- Cs₃RhO₄ (cesium rhodium oxide) (No. 139): HSE06 hybrid DFT maximum local spin moment 0.926 μB